Calculated properties

Ti3Mo3PtAl in R3, Ga substituting for Al, 1 in 4 by HISS -> density of states N(E) averaged over approximately EF ± 0.4 eV 0.581 states/eV per atom
orthorhombic IrB in Cmcm, (100) slab, 6.0-Å-thick slab by r²SCAN+SOC -> surface energy 2.57 J/m²
A15 V3Pd in Pm-3n, Ca substituting for V, 4.17% Ca by GGA-PBEsol -> density of states N(E) averaged over approximately EF ± 0.4 eV 1.241 states/eV per atom
tetragonal La₂Rh₃AuGa₄ in P4̄m2, neutral gold-on-lanthanum antisite defect, 30-atom supercell, elemental reference states by GGA-PBEsol -> ΔEf 2.88 eV
triclinic La₃SnO₃ in P1̄, selenium incorporated on the oxygen sublattice (site 3 of 3), sublattice concentration 1/12 by BEEF-vdW (remark: doubtful) -> density of states N(E) averaged over approximately EF ± 0.4 eV 0.241 states/eV per atom
orthorhombic YbCuPbSe₃ in Cmcm, neutral interstitial hydrogen, cell size N_atoms = 36 by r²SCAN -> maximum change in position of a host atom 0.703 Å
tetragonal Mg₂PdBi in P4/mmm, silver incorporated on the magnesium sublattice, sublattice concentration 1/16 by r²SCAN -> substitution energy 0.68 eV
PtAg3Zn4, (110) film, about 8 Å thick, with In for the outermost Ag by GAM -> workfunction 4.10 eV